When BaCuSF (P4/nmm) is calculated with r²SCAN, the density is 5.51 g/cm³, the energy above competing phases is -7 meV/atom and the cohesive energy is 4.72 eV/atom. When Ca$_2$BN$_2$F (No. 62) is calculated with HSE, the computed least direct gap is 4.13 eV. When Sb2OSe2 (C2/m) is calculated with the RPA on formation and cohesion (on r²SCAN's orbitals), the cohesive energy by the RPA is 3.17 eV per atom and the formation energy by the RPA is -0.64 eV per atom. When BaZn (Pm-3m) is calculated with r²SCAN, the density is 4.96 g/cm³, the energy above competing phases is 31 meV/atom, the cohesive energy is 1.91 eV/atom and the states at Fermi level is 0.72 per eV per atom.